formula	space group	system	theory	V/N [A^3/atom]
orthorhombic bismuth molybdenum nitride (BiMoN3)	Cmcm	biaxial ε∥ = -3%, (001) plane	DFT (r2SCAN)	13.9
MgHfPd2	Fm-3m	+1% biaxial strain in the (111) plane	LAK	17.9
monoclinic Hf2Pt2S2Te5Se	Cm	-	BEEF-vdW	26.9
Cd2Hg2ZnSe5	Cm	-	PET-OMAD-S (machine-learned potential)	27.1